DFT results

With r²SCAN, we obtain for an O atom (bonded to 4 In; 3.53 Å from the defect) at an O vacancy holding one H (charge -1; as H on metal; the missing O was bonded to 2 In and 1 Ga; nearest metals Ga at 1.9 Å, In at 2.1 Å, In at 2.3 Å, In at 3.2 Å and Ga at 3.3 Å) in amorphous In-Ga-O with In:Ga = 2:1 (remark: such values missed their lab check; a learned potential made the glass; metals trap two of the electrons, and in HSE06 such forms are almost never as stable as charge +1) a ¹⁷O quadrupolar coupling constant C_Q of 3.20 MHz and an EFG tensor asymmetry of 0.34. Calculations on MoBr adsorbed on Si-terminated Mo3Si(110) precovered with 14.8 Si per nm² (1.35 nm² cell) with rev-vdW-DF2 (remark: the surface itself rearranges; the layer has a lower arrangement that the search missed) yield a Bader charge on the adsorbate (net) of -0.07 e, a ΔWF on adsorption of 0.28 eV and a harmonic ν_max of the adsorbate of 280 cm⁻¹. With B3LYP-D4/C-PCM, we obtain for INT1 for aqueous H2O2-mediated Ti–O cleavage in Ti(OH)F2–OTi(OH)3 (TiO2 cluster model), with the O–O bond of H2O2 unbroken (3 further explicit waters, etchant at 1 mol/L, a path on which the metal first binds the new group; at this point: with the bond whole and a new group other than water on the metal) an interatomic distance r(Ti-O) for the bond to the departing group of 1.738 Å. With rev-vdW-DF2, we obtain for an ordered monolayer of the alcohol C10H5F17O (R-OH → RO* + H*, R = 1H,1H,2H,2H-perfluorodecyl, H* on a surface anion) on bare monoclinic ZrO2(001) (1.86 molecules per nm², 1 per cell) (remark: this kind of calculation missed its lab check; such changes were mostly too negative; the surface may rebuild to a lower form; the reference surface relaxed to a lower form) a surface-dipole contribution to the work function change on coating (vacuum-level step, no band bending) of -0.75 eV.